DFT results

Task: estimate the HSE result for a defect pair of a N substitutional on O and a N substitutional on O in m-hafnia (on the O site with 4 Hf neighbours at a mean 2.20 Å and the O site with 4 Hf neighbours at a mean 2.20 Å, net spin 1 μB at charge -1 and 0 μB at charge -2, in a metastable form at charge -2) (remark: one charge is never the lowest (negative U); the pair isn't bound at some charges; the host also self-traps holes; such energies were too low in their lab check).
Answer: vertical PL energy, valence band hole captured by the defect at q = -2 1.01 eV and E_opt (vertical), hole photoionization to the valence band from charge -1 3.17 eV